DFT results

formula  space group  case  method  remark  result
polar orthorhombic hafnium(IV) oxide  Pca2_1  vanadium replacing Hf  DD-RSH-CAM  less sure for a partly filled d or f shell; a charge may not be stable; the carriers may be the host's own; this method missed its lab check  (2-/3-) CTL above the VBM 6.83 eV; (2-/3-) CTL below the CBM 0.27 eV
beta-carborundum  -  Al_{C} center  r2SCAN with HSE06 band edges  an unsure finite-size correction; a charge may not be stable; this method missed its lab check  (3+/2+) CTL above the VBM 0.80 eV; (3+/2+) CTL below the CBM 1.43 eV
vanadium on W's site beside O on Se's site in free-standing monolayer 2H-WSe2  -  -  HSE06 hybrid DFT  such values missed their lab check  (0/1-) CTL above the VBM 0.75 eV; (0/1-) CTL below the CBM 1.33 eV; charge-state transition energy E(0/-1) on the absolute vacuum scale -4.73 eV
V-for-Mo substitution in 4% biaxially tensile-strained freestanding monolayer 2H-MoS2  -  -  r2SCAN+rVV10 + spin-orbit coupling  such values missed their lab check  (0/1-) CTL above the VBM 0.47 eV; (0/1-) CTL below the CBM 0.40 eV; charge-state transition energy E(0/-1) on the absolute vacuum scale -5.43 eV